DFT results

formula; case; theory; remark; lg of the uptake rate on TiN(100) relative to that on SiO2, at 150 °C; lg of the uptake rate on TiN(100) relative to that on SiO2, at 250 °C; lg of the uptake rate on TiN(100) relative to that on SiO2, at 350 °C
bare TiN(100) versus amorphous SiO2 with 4.1 OH per nm²; "initial uptake of bis(tert-butylimido)bis(dimethylamido)molybdenum after the inhibitor aniline (100 Pa; a full layer wherever it stays), precursor at 10 Pa"; transition-state theory on rev-vdW-DF2//r²SCAN+rVV10 (no better than guessing on published processes); "this method missed its lab check on sticking probabilities; first steps on ideal surfaces, not a film's selectivity; one patch of a glass that a learned potential made; the slab has a lower form; this approach missed its lab check on selectivity; uptake on SiO2 may be too high; uptake on TiN(100) may be too low"; -73.1; -61.2; -53.2